Calculated properties

| Formula | Symmetry | Case | Functional | Result |
|---|---|---|---|---|
| La6Ge3I5 | #2 | Se_I (site 2 of 3), sublattice concentration 1/10 | r2SCAN meta-GGA | near-Fermi-level density of states (DOS, window half-width ≈ 0.4 eV) 0.196 states/eV per atom |
| AuYGe | #63 | - | HSE06 hybrid DFT | near-Fermi-level density of states (DOS, window half-width ≈ 0.4 eV) 0.307 states/eV per atom |
| Zn3Au2Nb | #123 | - | DFT (PBEsol) | near-Fermi-level density of states (DOS, window half-width ≈ 0.2 eV) 0.405 states/eV per atom; GH 39.35 GPa; Young's modulus E in the Hill approximation 108.5 GPa; c11 216.2 GPa; c12 110.7 GPa; c13 133.1 GPa |
| SnMn4Ti | #216 | - | v2-sregTM | near-Fermi-level density of states (DOS, window half-width ≈ 0.4 eV) 1.075 states/eV per atom; spin polarization near the Fermi level 41.68 %; largest on-site spin moment 0.950 Bohr magnetons |
| CsTlF2 | C2/m | (001) surface, 10.8 Å film | HSE06 hybrid DFT | ionization potential 6.3 eV |
| Ga12ZrSc3 | #123 | - | r2SCAN meta-GGA | near-Fermi-level density of states (DOS, window half-width ≈ 0.4 eV) 0.343 states/eV per atom |
| VTe2H | #160 | ultrathin sheet, 3L | rVV10 | E_vac − E_CBM 4.3 eV |
| Ga3In2NiY3 | #157 | - | vdW-DF3-opt1 | near-Fermi-level density of states (DOS, window half-width ≈ 0.4 eV) 0.431 states/eV per atom |